compound  system  functional  remark  result
an O vacancy near the interface of SiO2 on Si(001)  0.0 Å into the Si from interface 1, total charge 0, reaction: Si-Si + NH3 → Si-NH2 + H-Si  DFT (r2SCAN)  one path at one site in one model; the bonds that change differ from those named; may include a change elsewhere in the stack; not checked against measurements  energy of the initial state relative to the neutral site alone and NH3 in the gas -0.28 eV; energy of the final state relative to the neutral site alone and NH3 in the gas 0.30 eV
regular Si-O bond near the a-La₂O₃/a-SiO₂ interface  2.7 Å into the amorphous SiO2 from interface 1, total charge 0, reaction: Si-O + NH3 → Si-NH2 + H-O  HISS  one path at one site in one model; not checked against measurements  energy of the initial state relative to the neutral site alone and NH3 in the gas -0.38 eV; energy of the transition state relative to the neutral site alone and NH3 in the gas 2.42 eV; energy of the final state relative to the neutral site alone and NH3 in the gas -0.47 eV
O vacancy near the interface of monoclinic HfO₂(001) on amorphous SiO₂  2.2 Å into the amorphous SiO2 from interface 1, total charge 0, reaction: among the atoms of Si-Si + NH3, a step that breaks Si-Si and N-H and forms Hf-O, Hf-N, Hf-O, Si-O and Si-H  RPBE  one path at one site in one model; not checked against measurements  energy of the initial state relative to the neutral site alone and NH3 in the gas 0.49 eV; energy of the final state relative to the neutral site alone and NH3 in the gas -1.16 eV